DFT results

Calculations on W<sub>3</sub>HfRb<sub>2</sub>O<sub>12</sub> (R-3m) with r2SCAN+rVV10 yield a net magnetic moment μ of 0.00 μB per atom. Calculations on Y3NiHfN5 (C2/m) with DFT (r2SCAN) yield a ΔE<sub>f</sub> of -1.57 eV/atom.